DFT results

amorphous Ga-Zn oxide (Ga:Zn = 1:5), Zn atom (neighbours O at 1.97, 2.00 and 2.04 Å; H at 1.67 Å; nearest metal Zn at 2.83 Å; 1.67 Å from the defect) at an O vacancy holding one H (charge 0; as H on metal; the missing O was bonded to 1 Ga and 2 Zn; nearest metals Ga at 1.8 Å, Zn at 1.9 Å, Zn at 1.9 Å, Zn at 3.2 Å and Zn at 3.3 Å) by r²SCAN (remark: not checked against measurements; a learned potential made the glass; it may ionize in a larger cell; the isotropic part lacks core polarization; this form is never the stable one in HSE06) → contact hyperfine coupling to the Zn-67 nucleus -12.3 MHz, ⁶⁷Zn hyperfine coupling Axx (smallest-magnitude principal value) -8.7 MHz, ⁶⁷Zn hyperfine coupling Ayy (intermediate-magnitude principal value) -13.4 MHz, largest-magnitude ⁶⁷Zn A-tensor principal component -14.9 MHz
a-InGaZnO (In:Ga:Zn = 5:1:6), Zn atom (neighbours O at 1.92, 1.94 and 1.97 Å; H at 1.86 Å; nearest metal Zn at 2.95 Å; 1.86 Å from the defect) at an O vacancy holding one H (charge 0; as H on metal; the missing O was bonded to 2 In and 2 Zn; nearest metals In at 1.6 Å, In at 2.1 Å, Zn at 2.3 Å, Zn at 3.1 Å and Zn at 3.5 Å) by r²SCAN (remark: not checked against measurements; a learned potential made the glass; it may ionize in a larger cell; the isotropic part lacks core polarization; this form is never the stable one in HSE06) → contact hyperfine coupling to the Zn-67 nucleus 24.3 MHz, ⁶⁷Zn hyperfine coupling Axx (smallest-magnitude principal value) 21.6 MHz, ⁶⁷Zn hyperfine coupling Ayy (intermediate-magnitude principal value) 22.1 MHz, largest-magnitude ⁶⁷Zn A-tensor principal component 29.4 MHz
a-InGaZnO (In:Ga:Zn = 1:1:4), Zn atom (neighbours O at 1.90, 1.94 and 1.99 Å; H at 1.75 Å; nearest metal Zn at 2.83 Å; 1.75 Å from the defect) at an O vacancy holding one H (charge 0; as H on metal; the missing O was bonded to 1 In and 2 Zn; nearest metals Zn at 1.8 Å, Zn at 1.9 Å, In at 2.5 Å, Zn at 2.8 Å and In at 3.0 Å) by HSE06 on r2SCAN geometries (remark: not checked against measurements; a learned potential made the glass; the isotropic part lacks core polarization; this form is never the stable one in HSE06) → contact hyperfine coupling to the Zn-67 nucleus 10.5 MHz, ⁶⁷Zn hyperfine coupling Axx (smallest-magnitude principal value) 8.5 MHz, ⁶⁷Zn hyperfine coupling Ayy (intermediate-magnitude principal value) 10.0 MHz, largest-magnitude ⁶⁷Zn A-tensor principal component 13.0 MHz
a-InGaZnO (In:Ga:Zn = 2:1:3), Zn atom (neighbours O at 1.98, 1.98 and 2.00 Å; H at 1.62 Å; nearest metal Zn at 2.71 Å; 1.62 Å from the defect) at an O vacancy with one H 2.9 Å away (charge 0; as H on metal; the missing O was bonded to 3 In; the metals nearest to the vacant site are In at 2.1 Å, In at 2.5 Å, In at 2.6 Å, Ga at 2.7 Å and Ga at 3.1 Å) by r²SCAN (remark: not checked against measurements; a learned potential made the glass; the structure isn't a minimum in HSE06; it may ionize in a larger cell; the isotropic part lacks core polarization; this form is never the stable one in HSE06) → contact hyperfine coupling to the Zn-67 nucleus 9.5 MHz, ⁶⁷Zn hyperfine coupling Axx (smallest-magnitude principal value) 8.5 MHz, ⁶⁷Zn hyperfine coupling Ayy (intermediate-magnitude principal value) 8.7 MHz, largest-magnitude ⁶⁷Zn A-tensor principal component 11.4 MHz
amorphous Ga-Zn mixed oxide with a molar Ga-to-Zn ratio of 1:2, Zn atom (neighbours O at 1.92, 2.01 and 2.03 Å; nearest metal Zn at 2.80 Å; 1.88 Å from the defect) at an O vacancy with one H 2.9 Å away (charge 0; as H on metal; the missing O was bonded to 1 Ga and 3 Zn; the metals nearest to the vacant site are Zn at 1.7 Å, Zn at 1.9 Å, Ga at 3.4 Å, Zn at 3.4 Å and Ga at 3.6 Å) by LAK on r2SCAN geometries (remark: not checked against measurements; a learned potential made the glass; the isotropic part lacks core polarization; this form is never the stable one in HSE06) → contact hyperfine coupling to the Zn-67 nucleus 285 MHz, ⁶⁷Zn hyperfine coupling Axx (smallest-magnitude principal value) 276 MHz, ⁶⁷Zn hyperfine coupling Ayy (intermediate-magnitude principal value) 277 MHz, largest-magnitude ⁶⁷Zn A-tensor principal component 303 MHz
a-InGaZnO (In:Ga:Zn = 4:2:3), Zn atom (neighbours O at 1.88, 1.93 and 2.01 Å; nearest metal In at 2.66 Å; 1.86 Å from the defect) at an O vacancy holding one H (charge 0; as H on metal; the missing O was bonded to 2 In and 1 Zn; nearest metals Zn at 1.9 Å, In at 1.9 Å, In at 2.9 Å, In at 2.9 Å and Ga at 3.2 Å) by LAK on r2SCAN geometries (remark: not checked against measurements; a learned potential made the glass; the isotropic part lacks core polarization; this form is never the stable one in HSE06) → contact hyperfine coupling to the Zn-67 nucleus 182 MHz, ⁶⁷Zn hyperfine coupling Axx (smallest-magnitude principal value) 167 MHz, ⁶⁷Zn hyperfine coupling Ayy (intermediate-magnitude principal value) 170 MHz, largest-magnitude ⁶⁷Zn A-tensor principal component 208 MHz
amorphous Ga-Zn mixed oxide with a molar Ga-to-Zn ratio of 1:1, Zn atom (neighbours O at 1.94, 1.98, 2.13 and 2.14 Å; nearest metal Zn at 2.65 Å; 5.09 Å from the defect) at an O vacancy holding one H (charge 0; as H on metal; the missing O was bonded to 2 Ga and 1 Zn; nearest metals Ga at 1.9 Å, Ga at 2.0 Å, Zn at 3.4 Å, Ga at 3.7 Å and Ga at 3.7 Å) by HSE06 on r2SCAN geometries (remark: not checked against measurements; a learned potential made the glass; the isotropic part lacks core polarization; this form is never the stable one in HSE06) → contact hyperfine coupling to the Zn-67 nucleus 120 MHz, ⁶⁷Zn hyperfine coupling Axx (smallest-magnitude principal value) 111 MHz, ⁶⁷Zn hyperfine coupling Ayy (intermediate-magnitude principal value) 114 MHz, largest-magnitude ⁶⁷Zn A-tensor principal component 134 MHz
a-InGaZnO (In:Ga:Zn = 1:2:1), Zn atom (neighbours O at 2.05, 2.05, 2.06 and 2.37 Å; H at 1.68 Å; nearest metal Ga at 2.92 Å; 1.68 Å from the defect) at an O vacancy holding one H (charge 0; as H on metal; the missing O was bonded to 1 In, 1 Ga and 1 Zn; nearest metals Ga at 1.8 Å, Zn at 2.2 Å, In at 2.5 Å, Zn at 3.2 Å and Ga at 3.2 Å) by r²SCAN (remark: not checked against measurements; a learned potential made the glass; the isotropic part lacks core polarization; this form is never the stable one in HSE06) → contact hyperfine coupling to the Zn-67 nucleus 45.3 MHz, ⁶⁷Zn hyperfine coupling Axx (smallest-magnitude principal value) 43.6 MHz, ⁶⁷Zn hyperfine coupling Ayy (intermediate-magnitude principal value) 43.7 MHz, largest-magnitude ⁶⁷Zn A-tensor principal component 48.5 MHz
amorphous In-Ga-Zn oxide (In:Ga:Zn = 1:3:6), Zn atom (neighbours O at 1.96, 2.01, 2.16 and 2.20 Å; H at 1.73 Å; nearest metal Ga at 3.09 Å; 1.73 Å from the defect) at an O vacancy with one H 2.3 Å away (charge 0; as H on metal; the missing O was bonded to 1 Ga and 2 Zn; the metals nearest to the vacant site are Ga at 1.7 Å, Zn at 1.8 Å, Zn at 2.2 Å, Zn at 2.6 Å and Ga at 3.2 Å) by r²SCAN (remark: not checked against measurements; a learned potential made the glass; the isotropic part lacks core polarization; this form is never the stable one in HSE06) → contact hyperfine coupling to the Zn-67 nucleus 38.7 MHz, ⁶⁷Zn hyperfine coupling Axx (smallest-magnitude principal value) 33.4 MHz, ⁶⁷Zn hyperfine coupling Ayy (intermediate-magnitude principal value) 35.2 MHz, largest-magnitude ⁶⁷Zn A-tensor principal component 47.5 MHz
reduced-density amorphous InGaZnO4 (ρ = 4.75 g cm⁻³), Zn atom (neighbours O at 1.90 and 1.93 Å; nearest metal Zn at 2.74 Å; 2.34 Å from the defect) with the most spin in its sphere at an O vacancy holding one H (charge 0; as H on metal; the missing O was bonded to 1 In and 3 Zn; nearest metals Zn at 1.8 Å, Zn at 1.9 Å, In at 2.1 Å, Zn at 2.3 Å and Zn at 3.4 Å) by HSE06 on r2SCAN geometries (remark: not checked against measurements; a learned potential made the glass; the isotropic part lacks core polarization; this form is never the stable one in HSE06) → contact hyperfine coupling to the Zn-67 nucleus 385 MHz, ⁶⁷Zn hyperfine coupling Axx (smallest-magnitude principal value) 372 MHz, ⁶⁷Zn hyperfine coupling Ayy (intermediate-magnitude principal value) 378 MHz, largest-magnitude ⁶⁷Zn A-tensor principal component 406 MHz